With DFT (PBEsol), we obtain for the band of the O-H stretch of weakly hydrogen-bonded OH bonded to Mg and Si (one mode per cell) at the reacting site after the step Mg-O-H* + HfCl4 → Mg-O-HfCl3* + HCl (earlier: MgCp2 binds at O-H and loses Cp as CpH, then H2O replaces the grafted group's Cp with OH, releasing CpH) on OH-terminated α-cristobalite SiO2(101) with 4.9 single Si-OH groups per nm² (A_cell = 1.6 nm²) (remark: not checked against measurements; the product may have lower forms; rough, from few k-points) an integrated IR absorption intensity per cell, summed over both in-plane polarisations of 250 km/mol.
With PBEsol ΔSCF on r2SCAN+rVV10 geometries, we obtain for an F atom (bonded to Mo; F-Mo 1.82 Å; one of 4 alike) of intact adsorbed MoF6 on monoclinic HfO2(-111) fluorinated to 18.3 F atoms/nm² (surface coverage 0.76 nm⁻²) (remark: its lab check passed, but had no case like this; the surface is metastable, as it has a lower form; a bond of the surface opens; less sure, as electrons probably drifted into a level that the hole pulls down) a F 1s BE (vs. E_vac of the adsorbate-free surface, one-point calibration to experiment) of 692.95 eV.